First-principles data

Calculations on the potassium neptunium tin sulfide K₃Np₃SnS₈ (R3̄m) with r2SCAN+rVV10 yield a sizes of spin moments (with spin-orbit coupling, Np) of 3.30 μB and a net spin moment (with spin-orbit coupling) of 10.73 μB per formula unit.
With r²SCAN, we obtain for IrIn3 (Pnma) a states at the Fermi level of 0.37 per eV per atom.
With r²SCAN, we obtain for Hf3NiC (Cmcm) a mean Bader basin volume (Hf) of 14.9 Å³, a mean Bader basin volume (Ni) of 21.3 Å³ and a mean Bader basin volume (C) of 14.1 Å³.
With r2SCAN+rVV10, we obtain for C₂H₈AgN₂O₄Re (P1̄) a bulk over shear modulus of 2.61, a longitudinal sound speed of 3.03 km/s, a transverse sound speed of 1.53 km/s, a mean sound speed of 1.71 km/s, a Debye temperature of 236 K and a minimum lattice thermal conductivity of 0.73 W/(m K).